wurtzite AlN (P63mc), Sc on Al's site, neutral by DFT-r2SCAN -> off-centre shift of scandium relative to the lattice site 0.06 angstrom